Calculated properties

AlZnCuNi in P4mm, No. 99, neutral Zn vacancy defect (Vac_Zn), 32-atom simulation cell, with respect to the elemental phases
functional: r²SCAN
E_f: 1.57 eV

yttrium indate in P6_3cm, No. 185, Fe on the In site (Fe_In), 1-in-6 replacement
functional: r²SCAN
energy of substitution: 0.43 eV

FeCo5 in P4/mmm, (101) surface, 14.3 Å film
functional: HSE12
net magnetic moment μ: 2.13 μ_B/atom

K2CdGeSe4 in I-42m, (001) surface, 16.9 Å film
functional: r²SCAN
ionization energy: 5.52 eV

Y2Sb in I4/mmm, No. 139, (100) slab, 4.4 Å thick film
functional: HISS+SOC
DOS within ~0.2 eV of E_F: 1.031 states/eV per atom

Zr8CN7 in P4/mmm, No. 123, neutral O at an interstitial site (O_i), 32-atom simulation cell, with respect to the elemental phases
functional: SevenNet-0 (machine-learned potential)
E_f: -0.31 eV

Pt2SnSe6 in P-31m, No. 162, ultrathin sheet, 2 monolayers
functional: optB88-vdW
EA: 4.70 eV

RhPt3 in R-3m, (11-20) surface, 5.5 Å film
functional: GGA-PBEsol
E_surf: 2.44 J/m^2